{"compound": "MgCd2HgSe4", "space_group": "Cm", "system": "(010) surface, 8.6 Å film", "method": "AM05", "electron affinity χ [eV]": 4.3}
{"compound": "BiSb5Se9", "system": "two-dimensional crystal", "method": "optB88-vdW", "electron affinity χ [eV]": 5.1}
{"compound": "HfO2", "space_group": "P42/nmc", "system": "(100) surface, 8.9 Å film", "expt.": "HfO2 (phase not stated): electron affinity = 2.5 eV", "method": "DFT (PBEsol)", "electron affinity χ [eV]": 1.9}
{"compound": "Hf2Zr2P4ICl3", "system": "sheet", "method": "WC", "remark": "doubtful", "electron affinity χ [eV]": 4.5}
{"compound": "trigonal InAl2N3(11-20) slab", "space_group": "#156", "system": "thickness t = 9.8 Å", "method": "optB86b-vdW", "electron affinity χ [eV]": 4.3}
{"compound": "Si(110) slab", "system": "H-terminated 7.7 Å slab", "method": "revTPSS", "electron affinity χ [eV]": 3.6}
{"compound": "monoclinic ZrO2(001) slab", "system": "thickness t = 7.8 Å", "expt.": "ZrO2 (phase not stated): electron affinity = 2.5 eV", "method": "DFT (PBE)", "electron affinity χ [eV]": 3.2}
{"compound": "InSe", "system": "two-dimensional crystal", "method": "DFT (PBEsol)", "electron affinity χ [eV]": 4.4}
{"compound": "rhombohedral Sb2SSeTe", "space_group": "#160", "system": "two-dimensional crystal, 1-layer slab", "method": "r²SCAN+rVV10", "remark": "doubtful", "electron affinity χ [eV]": 4.5}
{"compound": "SrSnMoO6", "space_group": "P312", "system": "(11-20) surface, 5.3 Å film", "method": "DFT (PBEsol)", "electron affinity χ [eV]": 5.5}
{"compound": "tetragonal LiBGeO4(100) slab", "space_group": "#82", "system": "thickness t = 4.5 Å", "method": "DFT (PBE)", "electron affinity χ [eV]": 5.1}
{"compound": "InGaSe2", "space_group": "R3m", "system": "sheet, 2 layers", "method": "PBEsol+D3(BJ)", "remark": "doubtful", "electron affinity χ [eV]": 4.4}
{"compound": "trigonal In2NP(11-20) slab", "space_group": "#156", "system": "thickness t = 9.7 Å", "method": "DFT-LDA", "electron affinity χ [eV]": 5.0}
{"compound": "Cd3S2Se", "space_group": "Imm2", "system": "(010) surface, 12.6 Å film", "method": "r2SCAN meta-GGA", "electron affinity χ [eV]": 4.4}
{"compound": "orthorhombic ordered Ge0.5Si0.5O2(010) slab", "space_group": "#65", "system": "thickness t = 6.1 Å", "method": "DFT (PBEsol)", "electron affinity χ [eV]": 5.6}
{"compound": "tetragonal ordered Sc0.5In0.5N(001) slab", "space_group": "#141", "system": "thickness t = 4.5 Å", "method": "DFT (PBEsol)", "electron affinity χ [eV]": 3.8}
{"compound": "tetragonal Cd3SeTe2(100) slab", "space_group": "#119", "system": "thickness t = 6.8 Å", "method": "DFT (PBEsol)", "electron affinity χ [eV]": 4.0}
{"compound": "rhombohedral Na3YCl6(11-20) slab", "space_group": "#148", "system": "thickness t = 14.1 Å", "method": "DFT (PBE)", "electron affinity χ [eV]": 2.5}
{"compound": "HfTiO4", "system": "(100) film, about 8 Å thick", "method": "DFT (PBE)", "electron affinity χ [eV]": 3.8}
{"compound": "Hf2N2O", "space_group": "C2/c", "system": "(001) surface, 4.8 Å film", "method": "DFT (PBEsol)", "electron affinity χ [eV]": 2.2}
{"compound": "orthorhombic PbF2(001) slab", "space_group": "#19", "system": "thickness t = 4.0 Å", "method": "PW91", "electron affinity χ [eV]": 1.6}
{"compound": "zinc-blende Sn0.5Ge0.5(110) slab", "system": "H-terminated 6.5 Å slab", "method": "DFT (PBEsol)", "electron affinity χ [eV]": 3.7}
{"compound": "HfZrO4", "space_group": "Pc", "system": "(010) surface, 10.1 Å film", "method": "r2SCAN meta-GGA", "electron affinity χ [eV]": 3.4}
{"compound": "monoclinic MgBe3O4(010) slab", "space_group": "#8", "system": "thickness t = 5.7 Å", "method": "DFT (PBE)", "electron affinity χ [eV]": 2.0}